DFT results

## tungsten (No. 229), W-site Cr at an edge dislocation with b ∥ ⟨100⟩, Burgers vector b = ⟨100⟩, ξ = ⟨011⟩, glide on (011), linear defect density of 1 per 8.9 Å
PBEsol results
Cr nearest-neighbour distance at the dislocation core: 2.46 Å
Löwdin charge on Cr at the dislocation core: 0.28 e
lowest-energy site to core center distance: 1.7 Å
excess Voronoi volume of the lowest-energy site, evaluated in the undecorated dislocation core: -5.7 %